compound, symmetry, functional, result
IrNi₃, P6₃/mmc, DFT (r2SCAN), interband ε2 (0.5 eV) 83; interband ε2 (0.75 eV) 56; interband ε2 (1 eV) 48; interband ε2 (1.25 eV) 47; interband ε2 (1.5 eV) 45; interband ε2 (2 eV) 28
Rh₄CaP₂, P4₂/mnm, DFT (r2SCAN), interband ε2 (3 eV) 10; interband ε2 (5 eV) 5.8